DFT results

optB88-vdW on rev-vdW-DF2 geometries gives an ordered monolayer of the thiol C12H23F3S (R-SH → RS* + H*, R = 12,12,12-trifluorododecyl, H* on a surface anion) on adsorbate-free rutile-type TiO2(110) (remark: not checked against measurements; sensitive to the slab's thickness; a small difference, which magnifies errors; at one density or more, not every molecule is bonded to the surface; at one density or more, protons moved, so the layer isn't quite the equation's product) a grafting energy per additional molecule between grafting densities of 3.49 and 3.92 nm⁻² (negative = favourable) of -1.5 eV.

optB88-vdW on rev-vdW-DF2 geometries predicts that an ordered monolayer of the carboxylic acid C11H5F17O2 (R-COOH → RCOO* + H*, R = 1H,1H,2H,2H-perfluorodecyl, H* on a surface anion) on clean α-Al2O3(1-102) surface (remark: not checked against measurements; a small difference, which magnifies errors) has a grafting energy per additional molecule between grafting densities of 2.05 and 2.74 nm⁻² (negative = favourable) of -4.2 eV and a grafting energy per additional molecule between grafting densities of 2.74 and 3.08 nm⁻² (negative = favourable) of -4.1 eV.